Simulation summary

PET-OMat-S (machine-learned potential) predicts that RhNi₃ (#221) has a bulk modulus B of 198 GPa.
GW (G₀W₀@r2SCAN) predicts that a neutral Li-site vacancy (site 1 of 3) in Li₃RuO₄ (#13) (periodic cell with 32 atoms) has a calculated largest energy gap near the Fermi level of 1.393 eV and a calculated energy gap between occupied and unoccupied states of 1.393 eV.
vdW-DF2 gives Ru replacing Co in CoPt₉Pd₂ (#123) (1 out of 4) (remark: not the ground state; doubtful) a total spin moment per cell of 10.88 μ_B.
PBEsol gives neutral Ga on the Al site in ordered In₀.₁₂₅Ga₀.₆₂₅Al₀.₂₅N (#21) (32-atom simulation cell, with respect to the elemental phases) a formation enthalpy of 1.73 eV.
r2SCAN predicts that a (100) film of Ti3GaAl2 (about 8 Å thick ({112} on the underlying tetragonal axes)) has a WF of 4.02 eV.
r2SCAN+D3(BJ)-ATM predicts that the (100) face of bismuth phosphate (#63) (10.5-Å-thick slab) has a calculated band gap of 3.75 eV. Experiment gives bulk BiPO4 (phase not stated) an optical gap of 4.2 eV (Tauc-type extrapolation, hydrothermal powder, UV-Vis diffuse reflectance).
LDA gives a neutral Cl vacancy in TlMnVCl6 (P312) (27-atom cell) an average DOS within approximately ±0.4 eV of the Fermi level of 0.456 states/eV per atom, a spin polarization near E_F of 99.89 %, a total spin moment per cell of 22 μ_B and a maximum local spin moment of 4.459 μ_B.
r2SCAN+rVV10 predicts that a sheet of FeNiTe (P-3m1) (1 layer) (remark: doubtful) has a cleavage energy E_cl of 0.44 J m-2.
DSH predicts that a neutral V vacancy in NiSe2V2O10 (P-1) (30-atom cell) (remark: doubtful) has a calculated largest energy gap near the Fermi level of 1.391 eV, a calculated energy gap between occupied and unoccupied states of 1.391 eV, a total spin moment per cell of 3 μ_B and a maximum local spin moment of 1.420 μ_B.
HSE06 predicts that neutral Co on the Zn site in Sc₄CoZnGa₂ (#166) (periodic cell with 32 atoms) has an average DOS within approximately ±0.4 eV of the Fermi level of 0.344 states/eV per atom, a spin polarization near E_F of -4.42 %, a total spin moment per cell of 4.516 μ_B and a maximum local spin moment of 1.888 μ_B.
PET-MAD-S 1.6 (machine-learned potential) gives a neutral N vacancy in ScHfN2 (P63/mmc) (32-atom cell, from the pure elements) a formation enthalpy of 4.16 eV.
HSE06 predicts that the (100) surface of Na2UO4 (Pbam) (8.5 Å film) has an ionization energy of 6.72 eV.
PBEsol predicts that Ir replacing Ag in chalcopyrite silver gallium selenide (1 out of 8) (remark: doubtful: the moment doesn't fit the electron count, so bands are partly filled on this k-mesh) has a calculated energy gap between occupied and unoccupied states of 0.000 eV.
HSEsol predicts that a sheet of In2S3 (Cmc21) (2 layers) has a calculated smallest valence-to-conduction band gap at the same k-point of 2.598 eV. Experimentally, bulk In2S3 (β, I41/amd) has a smallest direct gap of 2.03 eV (300 K, optical).
HSEsol gives Au₃O₄ (#14) an average DOS within approximately ±0.4 eV of the Fermi level of 0.293 states/eV per atom.
r2SCAN predicts that the (010) surface of Sr3SiCl2 (Immm) (13.2 Å film) has an ionization energy of 1.78 eV.
r2SCAN+D4 predicts that a neutral N vacancy (site 2 of 2) in BaCuN (P-1) (36-atom cell, from the pure elements) (remark: doubtful: it includes the strain energy of another functional's geometry) has a formation enthalpy of 2.08 eV.
r2SCAN gives a neutral Pb-on-Te antisite in Pb4S3Te (Amm2) (32-atom cell) (remark: doubtful: the moment doesn't fit the electron count, so bands are partly filled on this k-mesh) a calculated energy gap between occupied and unoccupied states of 0.000 eV.
rVV10 gives an ultrathin sheet of Zr₂VS₄Te₂ (#8) (2 monolayers) (remark: doubtful) a WF of 5.54 eV.
r2SCAN+D3(BJ) gives the (010) surface of Cd2OS (Cm) (5.8 Å film) an E_vac − E_CBM of 4.31 eV.
HISS gives ordered LaNiGe₀.₅Si₀.₅ (#187) an average DOS within approximately ±0.2 eV of the Fermi level of 0.482 states/eV per atom.
SCAN predicts that Ba₂NiSbO₆ (#225) has a ΔE_f of -2.16 eV/atom.
r2SCAN predicts that the (100) face of SrAu₂Sn₂ (#129) (7.0-Å-thick slab) has a γ_surf of 0.71 J m-2.
BEEF-vdW predicts that Zr₃TiN (#12) has an average DOS within approximately ±0.4 eV of the Fermi level of 1.022 states/eV per atom.